Calculated properties

Formula; Symmetry; Case; Method; Result
LaₓSc₁₋ₓVO₄ (x = 0.75); I4₁/amd; random substitutional alloy; DFT-r2SCAN; formation energy -3.23 eV per atom
tetragonal Ni₂Pd₅; I4/mmm; (1 0 7) slab, NiPd₂-terminated, with Pd beneath; DFT-r2SCAN; work function 5.03 eV